Computed values

amorphous Al2O3 with 7.2 F per nm², surface Al atom (bonded to F and 3 O; 1.6 Å below the adsorbate-free surface's top heavy atom) beside intact adsorbed ClF3, coverage 0.90 per nm²
functional: r2SCAN+rVV10
remark: one small patch, and a learned potential made the glass; the surface is metastable, as it has a lower form; partly dissociated, with a bond stretched by over 18%; a bond of the surface opens
bond length Al-F: 1.65 Å
shortest bond length Al-O: 1.77 Å
longest bond length Al-O: 1.85 Å